Simulation summary

harmonic transition-state theory on RPBE//rev-vdW-DF2 predicts that the surface reaction RhCl(CO)2* + O* ⟶ RhCl(CO)* + CO2* on the Rh(111) slab (remark: the saddle is only one stage's, and another may be higher; a lower path, on which other bonds change too, may exist; DFT didn't follow the whole path) has a 200 °C forward rate constant per site at unit coverages, log10(k/s⁻¹) of -2.8, a 300 °C forward rate constant per site at unit coverages, log10(k/s⁻¹) of 0.1, a 400 °C forward rate constant per site at unit coverages, log10(k/s⁻¹) of 2.1 and a lg(k_rev/s⁻¹) at 300 °C, site-normalised, unit coverages of -2.5.
harmonic transition-state theory on r²SCAN+rVV10//rev-vdW-DF2 gives the reaction Mo(acac)* + O* → Mo* + CH3C(O)2CHC(CH3)O* on Mo(321) (acac: acetylacetonate) (remark: the same calculation in rev-vdW-DF2 missed its lab check on barriers; the barrier may be too low, as DFT didn't follow the whole path) a 200 °C forward rate constant per site at unit coverages, log10(k/s⁻¹) of -19.1, a 300 °C forward rate constant per site at unit coverages, log10(k/s⁻¹) of -13.5, a 400 °C forward rate constant per site at unit coverages, log10(k/s⁻¹) of -9.6 and a lg(k_rev/s⁻¹) at 300 °C, site-normalised, unit coverages of 0.0.
harmonic transition-state theory on RPBE//rev-vdW-DF2 gives the reaction Ti(CH3)Cl3* + H* → TiCl3* + CH4* on Si-terminated C54-TiSi2(111) a 200 °C forward rate constant per site at unit coverages, log10(k/s⁻¹) of 2.1, a 300 °C forward rate constant per site at unit coverages, log10(k/s⁻¹) of 4.0, a 400 °C forward rate constant per site at unit coverages, log10(k/s⁻¹) of 5.4 and a lg(k_rev/s⁻¹) at 300 °C, site-normalised, unit coverages of -6.2.
harmonic transition-state theory on RPBE//rev-vdW-DF2 predicts that the reaction CH3C(CH2)OH* → CH3C(CH)OH* + H* on Ru(0001) has a lg(k_fwd/s⁻¹) at 200 °C of 11.2, a lg(k_fwd/s⁻¹) at 300 °C of 11.6, a lg(k_fwd/s⁻¹) at 400 °C of 11.8, a lg(k_rev/s⁻¹) at 300 °C, site-normalised, unit coverages of 7.4 and a log10 of the reactive sticking coefficient at 300 °C of -4.2.
harmonic transition-state theory on r²SCAN+rVV10//rev-vdW-DF2 predicts that the dissociation of adsorbed CH3C(O)CHC(CH2)O into adsorbed CH2C(O)CHC(CH2)O and H on Pt(111) (remark: the same calculation in rev-vdW-DF2 missed its lab check on barriers) has a lg(k_fwd/s⁻¹) at 200 °C of 5.9, a lg(k_fwd/s⁻¹) at 300 °C of 7.0, a lg(k_fwd/s⁻¹) at 400 °C of 7.8 and a lg(k_rev/s⁻¹) at 300 °C, site-normalised, unit coverages of 4.4.
harmonic transition-state theory on optB88-vdW//rev-vdW-DF2 gives the reaction cyclo[CH2CH2CH2CH2CH]* → cyclo[CH2CH2CH2CHCH]* + H* on Al-terminated γ-TiAl(110) (remark: the same calculation in rev-vdW-DF2 missed its lab check on barriers) a lg(k_fwd/s⁻¹) at 200 °C of 4.8, a lg(k_fwd/s⁻¹) at 300 °C of 6.2, a lg(k_fwd/s⁻¹) at 400 °C of 7.2 and a lg(k_rev/s⁻¹) at 300 °C, site-normalised, unit coverages of 3.5.
harmonic transition-state theory on optB88-vdW//rev-vdW-DF2 gives the reaction Ni(CH2CHCH2)(Cp)* → Ni(CH2CHCH2)* + (Cp)* on Si-terminated NiSi2(111) (remark: the same calculation in rev-vdW-DF2 missed its lab check on barriers; DFT didn't follow the whole path) a lg(k_fwd/s⁻¹) at 200 °C of 9.0, a lg(k_fwd/s⁻¹) at 300 °C of 9.7, a lg(k_fwd/s⁻¹) at 400 °C of 10.2, a lg(k_rev/s⁻¹) at 300 °C, site-normalised, unit coverages of -1.3 and a log10 of the reactive sticking coefficient at 300 °C of 0.0.
harmonic transition-state theory on optB88-vdW//rev-vdW-DF2 predicts that the reaction Mo((CH3)3CN)2(N(CH3)2)2* → Mo((CH3)3CN)2(CH3NCH2)(N(CH3)2)* + H* on Si-terminated tetragonal MoSi2(112) (remark: the same calculation in rev-vdW-DF2 missed its lab check on barriers; the surface itself rearranges; the barrier may be far too high, as the path may not begin at the reactant's lowest pose) has a lg(k_fwd/s⁻¹) at 200 °C of -2.4, a lg(k_fwd/s⁻¹) at 300 °C of 0.0, a lg(k_fwd/s⁻¹) at 400 °C of 1.7, a lg(k_rev/s⁻¹) at 300 °C, site-normalised, unit coverages of -0.2 and a log10 of the reactive sticking coefficient at 300 °C of 0.0.
harmonic transition-state theory on rev-vdW-DF2 predicts that cyclo[CH(SiH2)CHCHCHCH]* → C5H5* + SiH2* on the Si-terminated PtSi(011) surface (b < a < c) (remark: this method missed its lab check on barriers; a much lower path may exist) has a lg(k_fwd/s⁻¹) at 200 °C of 1.5, a lg(k_fwd/s⁻¹) at 300 °C of 3.7, a lg(k_fwd/s⁻¹) at 400 °C of 5.3 and a lg(k_rev/s⁻¹) at 300 °C, site-normalised, unit coverages of 7.7.
harmonic transition-state theory on optB88-vdW//rev-vdW-DF2 predicts that the reaction HBr* + O* → OH* + Br* on Mo/N-terminated β-Mo2N(001) (remark: the same calculation in rev-vdW-DF2 missed its lab check on barriers; no saddle, as the path falls straight to the products) has a 200 °C forward rate constant per site at unit coverages, log10(k/s⁻¹) of 12.0, a 300 °C forward rate constant per site at unit coverages, log10(k/s⁻¹) of 12.2, a 400 °C forward rate constant per site at unit coverages, log10(k/s⁻¹) of 12.3 and a lg(k_rev/s⁻¹) at 300 °C, site-normalised, unit coverages of -2.4.
harmonic transition-state theory on r²SCAN+rVV10//rev-vdW-DF2 gives the reaction Zn(Me-amd)(C2H5)* → Zn(Me-amd)* + C2H5* on Ir(111) (Me-amd: N,N'-dimethylacetamidinate) (remark: the same calculation in rev-vdW-DF2 missed its lab check on barriers; an earlier saddle may be higher) a lg(k_fwd/s⁻¹) at 200 °C of 9.9, a lg(k_fwd/s⁻¹) at 300 °C of 10.4, a lg(k_fwd/s⁻¹) at 400 °C of 10.6, a lg(k_rev/s⁻¹) at 300 °C, site-normalised, unit coverages of 6.0 and a log10 of the reactive sticking coefficient at 300 °C of 0.0.
harmonic transition-state theory on rev-vdW-DF2 predicts that SiCl3N(CH3)2(ads) → N(CH3)2(ads) + SiCl3(ads) on NbSi2(10-12) with Si termination (remark: this method missed its lab check on barriers) has a lg(k_fwd/s⁻¹) at 200 °C of 0.6, a lg(k_fwd/s⁻¹) at 300 °C of 2.6, a lg(k_fwd/s⁻¹) at 400 °C of 4.0, a lg(k_rev/s⁻¹) at 300 °C, site-normalised, unit coverages of -5.3 and a log10 of the reactive sticking coefficient at 300 °C of -9.3.
harmonic transition-state theory on rev-vdW-DF2 gives the surface reaction CH3CHCHC_ads → CH3CCHC_ads + H_ads on NiSi(010) terminated by both Ni and Si atoms (axis convention b < a < c) (remark: this method missed its lab check on barriers) a lg(k_fwd/s⁻¹) at 200 °C of 0.9, a lg(k_fwd/s⁻¹) at 300 °C of 3.0, a lg(k_fwd/s⁻¹) at 400 °C of 4.5 and a lg(k_rev/s⁻¹) at 300 °C, site-normalised, unit coverages of 2.9.
harmonic transition-state theory on r²SCAN+rVV10//rev-vdW-DF2 predicts that the reaction SiH2Cl2* → SiH2Cl* + Cl* on Co/Si-terminated CoSi(100) precovered with 20.5 Co per nm² (1.17 nm² cell) (remark: the same calculation in rev-vdW-DF2 missed its lab check on clean surfaces' barriers; the energy of spin polarization is rev-vdW-DF2's; it may split as it lands; the saddle is mainly another motion than the bond's breaking; the slab's lower magnetic state isn't used; further bonds break past the saddle) has a lg(k_fwd/s⁻¹) at 200 °C of 10.9, a lg(k_fwd/s⁻¹) at 300 °C of 11.1 and a lg(k_fwd/s⁻¹) at 400 °C of 11.3.
harmonic transition-state theory on RPBE//rev-vdW-DF2 predicts that the surface reaction CH2CN* + O* ⟶ CHCN* + OH* on the W(110) slab has a 200 °C forward rate constant per site at unit coverages, log10(k/s⁻¹) of -4.7, a 300 °C forward rate constant per site at unit coverages, log10(k/s⁻¹) of -1.7, a 400 °C forward rate constant per site at unit coverages, log10(k/s⁻¹) of 0.5 and a lg(k_rev/s⁻¹) at 300 °C, site-normalised, unit coverages of 8.4.
harmonic transition-state theory on r²SCAN+rVV10//rev-vdW-DF2 predicts that COH(a) → OH(a) + C(a) on RuSi(110) (CsCl prototype, Ru/Si termination) (remark: the same calculation in rev-vdW-DF2 missed its lab check on barriers; the surface itself rearranges) has a lg(k_fwd/s⁻¹) at 200 °C of 0.9, a lg(k_fwd/s⁻¹) at 300 °C of 3.0 and a lg(k_fwd/s⁻¹) at 400 °C of 4.5.